Computed values

With HSE06 hybrid DFT, we obtain for trigonal ScLuO₃ (P3m1) a calculated smallest valence-to-conduction band gap at the same k-point of 5.816 eV.